First-principles data

Q: What does HSE06 hybrid DFT give for trigonal GeSi3O (space group P3)?
A: The calculated band gap is 1.20 eV.